First-principles data

According to DFT (r2SCAN), interstitial H near the interface of HfSiO4 on Si(001) (0.1 Å into the Si from interface 1, the upper (001) face of Si against HfSiO4, bonded to 1 O at charge +1, bonded to 1 Si at charge -1) (remark: one site in one model; a metastable level in HSE06; its rebonding leaves an atom further out short of a bond; its depth differs with its charge; the same calculation in HSE06 missed its lab check) has an energy of the 0/-1 charge transition level above the valence-band maximum of silicon of 0.03 eV.

According to HISS, interstitial O near the interface of SiO2 on Si(110) (1.7 Å into the Si from interface 1, bonded to 2 Si at charge 0, bonded to 2 Si at charge -2) (remark: one site in one model; one charge is only metastable; its rebonding leaves an atom further out short of a bond; the defect moves or rebonds away from this site; its depth differs with its charge; the same calculation in HSE06 missed its lab check) has an energy of the 0/-1 charge transition level above the valence-band maximum of silicon of 4.40 eV and an energy of the 0/-2 charge transition level above the valence-band maximum of silicon of 2.85 eV.